Computed values

Zr₃S₅Se (R3); HSE06+D3(BJ); calculated band gap: 1.23 eV
Zr2CrAu (Fm-3m); MS-B86bl; calculated band gap: 0.00 eV